Computed values

Crystal	Space group	Functional	Remark	Energy of formation [eV/atom]
Ge2AlTaO6	P4/mmm	rSCAN	-	-2.1
TaNbO5	I4mm	PW91	doubtful: it includes the strain energy of another functional's geometry	-2.7
Si2CO6	C222	SevenNet-l3i5 (machine-learned potential)	-	-2.1
SiAsI	P3m1	LDA	doubtful: it includes the strain energy of another functional's geometry	-0.2